First-principles data

gas-phase silylation Ir(MeCp)(chd) + SiH4 → Ir(SiH3)(chd) + MeCpH, MeCpH: 1-methylcyclopentadiene, chd: 1,3-cyclohexadiene | r2SCAN-D4//ωB97X-D3(BJ) (remark: not checked against measurements; the saddle lies below the separated products; part of the path wasn't followed, so the barrier may be higher) | enthalpy of the singlet transition state relative to the separated reactants at 298 K 84.4 kJ mol⁻¹
monoclinic HfO2, space group P21/c, anion-doped with nitrogen (6.25% of anion sites) and containing 3.12% compensating oxygen vacancies, relaxed lattice, Hf32O58N4 simulation cell | r2SCAN+rVV10 (remark: not checked against measurements) | short lattice constant of the pseudocubic cell 5.116 angstrom | intermediate-length cell edge in the pseudocubic setting 5.170 angstrom | length of the longest pseudocubic cell edge 5.287 angstrom
interstitial Sn inside the layer in free-standing monolayer 1T-SnSe2 | HSE06 (remark: the same atoms are lower as another defect; a carrier spreads over the cell; such sites, shapes and spins missed their lab check) | μ_spin, net, at charge +1 1 Bohr magnetons
Mg substituting for Mo at the (112)[1-10] symmetric tilt grain boundary in C11b MoSi2, one solute atom per 0.82 nm² | PBEsol (remark: not checked against measurements) | lowest segregation energy, referenced to a substitutional site in bulk MoSi2 (negative values favour segregation) -1.32 eV